First-principles data

Compound	System	Method	Remark	Activation barrier relative to the adsorbed reactant [eV]
dissociation of adsorbed BHOC(CH3)(CHC(CH3)(O)) into acac* and BH* on Ir(111)	acac: acetylacetonate	optB88-vdW//rev-vdW-DF2	the same calculation in rev-vdW-DF2 missed its lab check	0.78